r²SCAN+rVV10 run on CaCdTe2 (space group Pna21) finished: volumetric mass density = 5.60 g/cm^3, energy above the convex hull of competing phases = 97 meV per atom, E_coh per atom = 3.26 eV atom⁻¹